Calculated properties

TASK predicts that oxygen vacancy (V_O) close to the interface between amorphous HfO2 and amorphous In2O3 (z = 0.6 Å into a-In2O3 (z = 0 at interface 1), bonding neighbors: 1 Hf, 2 In) (remark: one site in one model; the glass itself may hold the carrier; a lower state of another sort isn't counted; a lower structure may be missing; the same calculation in HSE06 missed its lab check) has a (+2/0) charge transition level above the VBM of amorphous In2O3 of 1.64 eV.